Computed values

When MnFe3 in Pmm2 (-1.6% biaxial strain in the (010) plane) is calculated with DFT (PBE), the volume is 10 A^3/atom.
We ran DFT (PBE) on K4NaCl5 in C2/m (-2% biaxial strain in the (001) plane) and found that its distance from K to its farthest first-shell neighbor is 3.228 Å and its relative change in the (001) interplanar spacing is 1.470 %.
We ran DFT (PBE) on Hf5Ge3 in P6_3/mcm and found that its density of electronic states g(E) within roughly 0.4 eV on either side of the Fermi level is 0.515 states/eV per atom.
When SnSiO4 in P-6m2 is calculated with DFT-LDA (remark: doubtful), the hole effective mass (harmonic mean over directions) is 5.194 mₑ.